Computed values

ωB97M-V//ωB97X-D3(BJ) predicts that gaseous WSF2 (name: difluorosulfidotungsten) has a W 5d character of the orbital vacated on vertical ionization of 68 %, a W 6s character of the orbital vacated on vertical ionization of 28 % and a hole-orbital RMS radius (vertical ionisation) of 1.4 angstrom.

ωB97M-V//ωB97X-D3(BJ) gives gaseous W(CO)3(PH3) (name: tricarbonyl(phosphine)tungsten) a W 5d character of the orbital vacated on vertical ionization of 66 %, an O 2p character of the orbital vacated on vertical ionization of 17 %, a C 2p character of the orbital vacated on vertical ionization of 10 % and a hole-orbital RMS radius (vertical ionisation) of 1.9 angstrom.

ωB97M-V//ωB97X-D3(BJ) gives gaseous W(OH)3 (name: trihydroxotungsten) (remark: a ground state's spin is unsure) a W 5d character of the orbital vacated on vertical ionization of 81 %, an O 2p character of the orbital vacated on vertical ionization of 12 % and a hole-orbital RMS radius (vertical ionisation) of 1.3 angstrom.

ωB97M-V//ωB97X-D3(BJ) gives gaseous WH5 (name: tungsten pentahydride) a W 5d character of the orbital vacated on vertical ionization of 97 % and a hole-orbital RMS radius (vertical ionisation) of 1.2 angstrom.

ωB97M-V//ωB97X-D3(BJ) gives gaseous W(PF3) (name: (trifluorophosphine)tungsten) (remark: a ground state's spin is unsure) a W 5d character of the orbital vacated on vertical ionization of 71 %, a P 3p character of the orbital vacated on vertical ionization of 17 %, a F 2p character of the orbital vacated on vertical ionization of 6 %, a contribution from outside the free atoms' occupied shells to the orbital emptied by vertical ionisation of 5 % and a hole-orbital RMS radius (vertical ionisation) of 1.6 angstrom.

ωB97M-V//ωB97X-D3(BJ) gives gaseous WMe5 (name: pentamethyltungsten) a W 5d character of the orbital vacated on vertical ionization of 87 %, a H 1s character of the orbital vacated on vertical ionization of 10 % and a hole-orbital RMS radius (vertical ionisation) of 1.5 angstrom.